Ga2AlSb3 [P3m1], P3m1 order with 17% unlike pairs; DFT-PBE; lattice constant a: 4.383 Å; lattice constant c: 21.68 Å; density: 4.896 g/cm³; mean distance to the nearest neighbour: 2.689 Å
ZrTi₂MoSi₈ [C222, #21]; DFT-PBE; lattice constant a: 8.370 Å; lattice constant b: 8.673 Å; lattice constant c: 4.842 Å; density: 4.796 g/cm³; mean distance to the nearest neighbour: 2.553 Å; shortest distance from Zr to its first shell of neighbours: 2.657 Å
Fe₃AsO₇ [R3m, #160], spin-restricted; DFT-PBE; lattice constant a: 7.971 Å; lattice constant c: 6.689 Å; density: 4.798 g/cm³; mean distance to the nearest neighbour: 1.784 Å
NaNiAsO₄ [R3̄, #148]; PBE+U; lattice constant a: 5.028 Å; lattice constant c: 26.67 Å; vs experiment: a = 4.955, c = 26.47 Å
Fe2CoPdNi4 [Pmmm]; DFT-PBEsol; lattice constant a: 3.526 Å; lattice constant b: 3.605 Å; lattice constant c: 7.052 Å; density: 9.483 g/cm³; mean distance to the nearest neighbour: 2.469 Å
BaSrIrO4 [I4mm], -1.2% biaxial strain in the (001) plane; DFT-PBEsol; lattice constant a: 3.886 Å; lattice constant c: 12.97 Å; density: 8.159 g/cm³; mean distance to the nearest neighbour: 2.146 Å; shortest distance from Ba to its first shell of neighbours: 2.524 Å; longest distance from Ba to its first shell of neighbours: 2.837 Å
GaAlPAs [R3m]; DFT (r2SCAN); lattice constant a: 3.937 Å; lattice constant c: 19.29 Å; density: 3.899 g/cm³; mean distance to the nearest neighbour: 2.389 Å
EuIr₁₂B₆ [R3̄m, #166]; PBE+U; lattice constant a: 10.30 Å; lattice constant c: 8.222 Å
Cs2CaV4O12 [P4/mmm]; PBE+U; lattice constant a: 7.917 Å; lattice constant c: 5.623 Å
HgZnSeTe [R3m, #160]; DFT-PBEsol; lattice constant a: 4.290 Å; lattice constant c: 21.34 Å; density: 6.919 g/cm³; mean distance to the nearest neighbour: 2.593 Å
Si₃CO₈ [C2, #5], (001)-plane biaxial strain: -0.75%; DFT-PBEsol; lattice constant a: 6.519 Å; lattice constant b: 6.511 Å; lattice constant c: 6.529 Å; density: 2.688 g/cm³; mean distance to the nearest neighbour: 1.521 Å; shortest distance from O to its first shell of neighbours: 1.384 Å
HfZrAs2P2 [Pm], -2.4% uniaxial strain along [100]; DFT-PBE; lattice constant a: 6.517 Å; lattice constant b: 3.638 Å; lattice constant c: 8.970 Å; density: 7.520 g/cm³; mean distance to the nearest neighbour: 2.640 Å; shortest distance from As to its first shell of neighbours: 2.562 Å